Simulation summary

formula & space group & functional & refractive index at 589 nm with excitons \\
\hline
SrMg2S3 & P-3m1 & HSE06+BSE & 2.469 \\